First-principles data

transition-state theory on CCSD(T)//PBE0-D3(BJ) run on the gas-phase reaction Zn(iPr)2 + H2O → Zn(iPr)(OH) + C3H8 (remark: not checked against measurements; the barrier from the reactants' complex may be much higher) finished: decadic logarithm of the rate per molecule (s⁻¹) at T = 200 °C with 100 Pa of the co-reactant = -6.0, decadic logarithm of the rate per molecule (s⁻¹) at T = 300 °C with 100 Pa of the co-reactant = -4.5, decadic logarithm of the rate per molecule (s⁻¹) at T = 400 °C with 100 Pa of the co-reactant = -3.5
HISS run on wurtzite ZnO, nearest-neighbor Hᵢ–V(O) pair, spin magnetic moments of 1 and 0 μB in charge states +2 and +1, respectively, metastable in charge state +1 (remark: one charge is never the lowest (negative U); the pair isn't bound at some charges; such barriers missed their lab check, and real ones can be far lower) finished: classical electron capture barrier at charge +2 from the configuration coordinate diagram = 0.18 eV, nonradiative electron capture barrier in the Marcus approximation, charge state +2 before capture = 0.10 eV, classical thermal barrier for hole capture from the 1D configuration-coordinate model, starting charge state +1 = 0.01 eV, Marcus activation energy for hole capture by the defect in charge state +1 = 0.01 eV
r²SCAN run on amorphous InGaZnO₄ quenched at 3 K/ps, In atom (neighbours O at 2.12, 2.13, 2.18, 2.55 and 2.57 Å; H at 1.77 Å; nearest metal Ga at 3.31 Å; 1.77 Å from the defect) at an O vacancy holding one H (charge 0; as H on metal; the missing O was bonded to 1 In, 1 Ga and 2 Zn; nearest metals Ga at 1.8 Å, Zn at 2.1 Å, In at 2.4 Å, Zn at 2.5 Å and Ga at 3.5 Å) (remark: a learned potential made the glass; it may ionize in a larger cell; this form is never the stable one in HSE06) finished: s-channel spin population in the atom's projector augmented-wave sphere = 0.006 electrons, p component of the local spin magnetization in the PAW sphere = 0.008 electrons, n_d↑ − n_d↓ in the atom's PAW sphere = 0.002 electrons
r²SCAN run on 2H-MoS₂ (space group P6₃/mmc), nearest-neighbor N(S)–F(S) pair, 2H polytype, at the measured lattice, charge 0, atom: Mo with 1 N at 1.98 Å, 1 F at 2.27 Å and 4 S at 2.39 to 2.40 Å, 2.0 Å from the defect finished: Mo Bader charge q (ground state) = 1.47 e, change in Mo Bader charge relative to the perfect crystal = 0.21 e
binary-encounter-Bethe (BEB) theory on Hartree-Fock orbitals with an ωB97M-V threshold run on gaseous P(CF3), name: (trifluoromethyl)phosphorus (remark: not checked against measurements) finished: electron-impact total ionization cross section (TICS) at 100 eV = 7.19 Å², electron-impact total ionization cross section (TICS) at 200 eV = 6.27 Å², electron-impact total ionization cross section (TICS) at 500 eV = 4.01 Å², electron-impact total ionization cross section (TICS) at 1000 eV = 2.52 Å²
a collision-limit estimate on ωB97M(2)//PBE0-D3(BJ) with Lindemann falloff run on gas-phase reaction IrF6 → IrF5 + F (remark: not checked against measurements) finished: log k upper limit (base 10, k in s⁻¹) at 300 °C and 100 Pa N₂ = -8.3
r²SCAN+rVV10 run on OH-terminated α-quartz SiO₂(0001) (9.7 geminal silanols/nm²), etch step (*O)2Si(OH)2 + HI(g) → (*O)2SiI(OH) + H2O(g) (HI replacing OH), 1.44 nm² slab cell (remark: this method missed its lab check on barriers; a higher saddle may lie on the way; the saddle covers only a later part of the step) finished: intrinsic barrier from the adsorbed state = 1.16 eV, relative energy of the transition state, with the separated reactants as zero = 0.90 eV, effective activation energy E_a,eff (largest uphill climb from any state to a later one, desorption included) = 1.16 eV
r²SCAN run on amorphous oxide of In and Zn in the atomic ratio 1:1, H atom (of a hydroxyl; nearest O at 0.971 and 2.27 Å; its O has In at 2.24 Å (which has 5 O), In at 2.31 Å (5 O), In at 2.52 Å (6 O)) at interstitial H (charge -1; as a hydroxyl; nearest metals In at 2.7 Å, In at 2.7 Å, In at 2.9 Å, In at 3.1 Å and Zn at 3.1 Å) (remark: such values missed their lab check, which had only other elements; a learned potential made the glass; it may ionize in a larger cell; metals trap two of the electrons, and in HSE06 such forms are almost never as stable as charge +1; includes a lasting rearrangement of the glass) finished: nuclear quadrupole coupling constant C_Q of ²H = 0.288 MHz, electric field gradient asymmetry parameter = 0.04
rev-vdW-DF2 run on step in which adsorbed CH₂CH and adsorbed O react to give adsorbed C₂H₂ and adsorbed OH on Ir(211) (remark: not checked against measurements) finished: reaction energy with each species adsorbed separately = -0.14 eV
r²SCAN+rVV10 run on otherwise H-covered Ge(001) with a (2×1) reconstruction, reaction SiH3* + H* → SiH2* + H2(g) (elimination from an adsorbed fragment; the group's H leaves with the other site's H) at neighbouring atoms of two dimers in one row (Ge-SiH3 and Ge-H), in-plane supercell area 2.56 nm² finished: ZPVE correction to the activation barrier = -0.07 eV
PBEsol run on surface-hydroxylated α-Al₂O₃(0001) with bridge-bonded OH at an areal density of 15.3 nm⁻², band of the Al-O stretch of OH bonded to two Al (mixed with the motion of the slab's own bonds; one mode per cell) at the reacting site after the step O-H* + SiMe3Cl → O-SiMe3* + HCl, 1.4 nm² per periodic cell (remark: not checked against measurements; the product may have lower forms; less sure, as it couples to atoms that were held; rough, from few k-points) finished: sum of the two in-plane components of the infrared intensity per cell = 270 km/mol
RPBE//rev-vdW-DF2 run on CH₃C(N)NCCH₂* on Cu(111) (remark: the same calculation in rev-vdW-DF2 missed its lab check) finished: formation energy taking CH₄(g), NH₃(g) and H₂(g) as reference states = 8.25 eV